First-principles data

formula & case & theory & remark & bonded Cl–Mo distance [Å] & minimum H···A hydrogen-bond distance with this atom as acceptor A and O as donor [Å] & vertical position with respect to the top non-H surface atom prior to adsorption [Å] \\
\hline
amorphous SiO₂ with a surface OH density of 4.1 nm⁻² & Cl atom (bonded to Mo; accepting 2 H bonds from O; one of 5 alike) of intact adsorbed MoCl5, coverage 0.69 × 10¹⁴ cm⁻² & r2SCAN+rVV10 & one small patch, and a learned potential made the glass; the surface is metastable, as it has a lower form & 2.35 & 2.43 & 1.6 \\